- (2×1)-reconstructed Si(001) slab with the remaining surface sites capped by Cl atoms, reaction Si2Cl6(g) → Si2Cl5* + Cl* (dissociative adsorption) at the two atoms of one dimer (bare Si and bare Si), cell area 2.36 nm²: HSE06-D3(BJ)//r2SCAN+rVV10 (remark: not checked against measurements) E(pre-reaction complex) − E(surface) − E(gas-phase reactant) -0.83 eV, relative energy of the product (non-interacting reactants taken as zero) -2.45 eV